RuCuZnGa (space group #47) by r²SCAN -> imaginary dielectric function ε2 (interband only) at 3 eV 13, imaginary dielectric function ε2 (interband only) at 5 eV 9.1